Simulation summary

MgZn3Sn2O8 [Imm2] was studied in HSE06, where its calculated maximum gap around the Fermi energy equals 3.051 eV and its calculated occupied-unoccupied gap equals 3.051 eV. The (010) surface of Ru2Ag3LiO6 [C2/m, no. 12] (4.4 Å film) was studied in LDA (remark: doubtful), where its work function equals 5.61 eV. Within PBEsol, the (100) surface of BiSnCuTe3 [P21/m, no. 11] (9.0 Å film) is found to have a work function of 4.35 eV. MgHg4Te5 [R3m] was studied in r2SCAN, where its calculated occupied-unoccupied gap equals 0.000 eV. Within r2SCAN, Cu7Pd3 [C2/m, no. 12] is found to have a shortest interatomic contact of 2.549 Å. In_Au^0 (site 4 of 4) in In2CuAu9 [P4/mmm, no. 123] (24-atom cell) was studied in r2SCAN (remark: doubtful), where its electronic DOS in a window of about ±0.4 eV centered on the Fermi energy equals 0.322 states/eV per atom. Within WC, the (11-20) surface of Y5N [R-3m, no. 166] (5.2 Å film) is found to have a surface formation energy of 1.41 J m⁻². Within rev-vdW-DF2, TiZrHf2Se8 [C2/m, no. 12] (remark: doubtful: it includes the strain energy of another functional's geometry) is found to have a formation energy per atom of -1.32 eV atom⁻¹. The (100) surface of RhLaAsO [P4/nmm, no. 129] (6.1 Å film) was studied in LDA (remark: doubtful: it includes the strain energy of another functional's geometry), where its surface formation energy equals 1.29 J m⁻². As measured, undoped MgSiO3 (enstatite, Pbca) has a band gap of 8.8 eV (300 K, normal-incidence specular reflectance). Within TASK, Sn_Si in bridgmanite (MgSiO3) (12.5% Sn) is found to have a calculated maximum gap around the Fermi energy of 7.104 eV and a calculated occupied-unoccupied gap of 7.104 eV. Within r2SCAN, H_i^0 in Bi3Au2 [P63/mmc, no. 194] (30-atom cell) is found to have a greatest distance moved by any host atom of 0.221 Å. The (100) surface of Al5P3Sb2 [Imm2, no. 44] (6.1 Å film) was studied in PBEsol, where its ionization potential equals 5.20 eV. Within r2SCAN, the (100) surface of In5PAs4 [Imm2, no. 44] (8.5 Å film) is found to have an ionization potential of 5.20 eV. A neutral S vacancy (site 4 of 5) in Hf2Sn3S10 [P-3m1] (45-atom cell, from the pure elements) was studied in rVV10, where its ΔE_f equals 1.40 eV. Within mBEEF, a neutral Hf vacancy in HfTiTe4 [P-3m1] (36-atom cell) is found to have an electronic DOS in a window of about ±0.4 eV centered on the Fermi energy of 0.504 states/eV per atom. Within WC, a film, in (001) orientation, of SnTiZr (about 8 Å thick (on the ordered crystal's own axes), with Ga for the outermost Sn) is found to have an electronic DOS in a window of about ±0.2 eV centered on the Fermi energy of 1.141 states/eV per atom, a spin polarization ratio near the Fermi energy of -0.64 % and a largest single-site spin moment (m_max) of 0.728 μ_B.